Calculated properties

r2SCAN ΔSCF on r2SCAN+rVV10 geometries gives a Co atom (bonded to 7 C) of intact adsorbed CoCp(CO)2 on bare TiO2 anatase (101) surface (coverage 0.86 per nm²) (remark: its lab check passed, but had no case like this; its calibration, in a metal, may not carry over; less sure for a transition metal in a compound) a Co 2p3/2 binding energy (referenced to the vacuum level of the adsorbate-free surface, calibrated to one measured line) of 786.32 eV.
RPBE ΔSCF on r2SCAN+rVV10 geometries gives a surface Co atom (bonded to 9 Co, and to Cl of the adsorbate; 0.1 Å above the adsorbate-free surface's top heavy atom; one of 10 alike) beside reacted GeCl4 (split into Ge (on Co) and 4 × Cl (on Co)) on bare Co(0001) surface (coverage 1.19 per nm²) (remark: its lab check passed, but had no case like this; its calibration, in a metal, may not carry over; other products may be lower; about the mean of a spin-split line) a Co 2p3/2 binding energy (referenced to the Fermi level, calibrated to one measured line) of 778.13 eV.
RPBE ΔSCF on r2SCAN+rVV10 geometries predicts that a Co atom (bonded to 6 C, and to 3 Ir of the surface) of intact adsorbed CoCp2 on bare Ir(111) surface (coverage 0.98 per nm²) (remark: its lab check passed, but had no case like this; partly dissociated, with a bond stretched by over 18%; may be in another magnetic state; its calibration, in a metal, may not carry over; less sure for a transition metal in a compound) has a Co 2p3/2 binding energy (referenced to the Fermi level, calibrated to one measured line) of 778.27 eV.
RPBE ΔSCF on r2SCAN+rVV10 geometries gives a Co atom (in C11H10Co2O5; bonded to 4 C and Co, and to Mo of the surface) of the adsorbed product of the step CCTBA → CO* + C11H10Co2O5* (CCTBA dissociates at its Co-C bond) on bare Mo(110) (coverage 0.89 per nm²) (remark: its lab check passed, but had no case like this; its calibration, in a metal, may not carry over; the product may have lower forms; less sure for a transition metal in a compound) a Co 2p3/2 binding energy (referenced to the Fermi level, calibrated to one measured line) of 779.28 eV.
RPBE ΔSCF on r2SCAN+rVV10 geometries gives a surface Co atom (bonded to 7 Si, and to W of the adsorbate; 0.7 Å below the adsorbate-free surface's top heavy atom) beside intact adsorbed WOCl4 on bare CoSi2(111), ending in a Si-Co-Si trilayer (coverage 0.91 per nm²) (remark: its lab check passed, but had no case like this; partly dissociated, with a bond stretched by over 18%; its calibration, in a metal, may not carry over; at best metastable, as a reacted form is lower) a Co 2p3/2 binding energy (referenced to the Fermi level, calibrated to one measured line) of 778.59 eV.
PBEsol ΔSCF on r2SCAN+rVV10 geometries gives a Co atom (bonded to H, 4 C and Co, and to Rh of the surface) of intact adsorbed dicobalt hexacarbonyl tert-butylacetylene on bare Rh(111) (coverage 1.01 per nm²) (remark: its lab check passed, but had no case like this; partly dissociated, with a bond stretched by over 18%; its calibration, in a metal, may not carry over; at best metastable, as a reacted form is lower; less sure for a transition metal in a compound) a Co 2p3/2 binding energy (referenced to the Fermi level, calibrated to one measured line) of 778.89 eV.
RPBE ΔSCF on r2SCAN+rVV10 geometries predicts that a Co atom (in C6H5CoO; bonded to 6 C, and to 3 Al of the surface) of the adsorbed product of the step CoCp(CO)2 → Co(C5H5)(CO)* + CO* on bare Al(111) (coverage 0.91 per nm²) (remark: its lab check passed, but had no case like this; its calibration, in a metal, may not carry over; the product may have lower forms; less sure for a transition metal in a compound) has a Co 2p3/2 binding energy (referenced to the Fermi level, calibrated to one measured line) of 779.17 eV.
r2SCAN ΔSCF on r2SCAN+rVV10 geometries predicts that a Co atom (in C11H10Co2O5; bonded to 4 C and Co, and to 2 W of the surface) of the adsorbed product of the step CCTBA → CO* + C11H10Co2O5* (CCTBA dissociates at its Co-C bond) on bare W(110) surface (coverage 0.88 per nm²) (remark: its lab check passed, but had no case like this; its calibration, in a metal, may not carry over; the product may have lower forms; less sure for a transition metal in a compound) has a Co 2p3/2 binding energy (referenced to the Fermi level, calibrated to one measured line) of 778.88 eV.